the surface reaction HCOOH_ads → COOH_ads + H_ads on single-crystal Pt(111) was studied in RPBE//rev-vdW-DF2 (remark: not checked against measurements), where its reaction energy (each species adsorbed separately) equals -0.26 eV. A C atom (bonded to N and 3 C; one of 2 alike) of intact adsorbed W(NtBu)2(NMe2)2 on bare NiSi(010), in the setting Pnma, whose b is the shortest axis (coverage 0.44 per nm²) was studied in r2SCAN+rVV10 (remark: the thin slab distorts; the surface is metastable, as it has a lower form; partly dissociated, with a bond stretched by over 18%), where its bond length C-N equals 1.52 Å, its shortest bond length C-C equals 1.53 Å, its longest bond length C-C equals 1.54 Å and its height above the adsorbate-free surface's top heavy atom equals 3.1 Å. The band of the antisymmetric Hf-O stretch of O bonded to two Hf (one mode per cell) at the reacting site after the step HfCl3* → HfCl2* + Cl* (earlier: HfCl4 dissociates at its bond to Cl) on bare m-HfO$_2$($\bar{1}$11) (slab model with a cell area of 1.3 nm²) was studied in DFT-PBEsol (remark: not checked against measurements; the product may have lower forms; rough, from few k-points), where its infrared intensity (per cell, summed over both in-plane directions) equals 380 km/mol. amorphous Ru$_{72}$B$_{28}$ with one added Sb atom (relaxation started from the biggest holes in the network, averaged over sites) was studied in PBEsol on r2SCAN geometries (remark: not checked against measurements; a learned potential made the glass), where its solution energy (against bulk Sb) equals 1.16 eV.